DFT results

According to HISS, the (100) surface plane of KSnBr3 (potassium tin tribromide) (space group Cmcm, No. 63) (6.4 Å thick film) has an ionization potential (IP) of 4.79 eV.

At the DFT (PBEsol) level, the (001) surface plane of As2CdGeRb (space group P-1, No. 2) (12.2 Å thick film) shows an ionization potential (IP) of 4.13 eV.

According to DFT (PBEsol), the (100) surface plane of KHS (potassium hydrosulfide) (space group Cmcm, No. 63) (7.0 Å thick film) has an ionization potential (IP) of 4.43 eV.

According to DFT-LDA, the (11-20) surface plane of Br6Hg2KNa (space group R-3, No. 148) (3.6 Å thick film) has an ionization potential (IP) of 6.37 eV.

According to HISS, a two-dimensional crystal of Hf3PtS8 has an ionization potential (IP) of 7.22 eV.

According to hybrid DFT (HSE06), the (010) surface of SnGeSeTe (space group Cc) (12.6 Å film) has an ionization potential (IP) of 4.90 eV.

According to MS-B86bl, a two-dimensional crystal of C2MnO6 (space group R-3, No. 148) (2-layer slab) has an ionization potential (IP) of 7.72 eV.

At the DFT (PBEsol) level, the (110) surface plane of Br5In2K3 (space group I4/mmm, No. 139) (13.0 Å thick film) shows an ionization potential (IP) of 4.48 eV.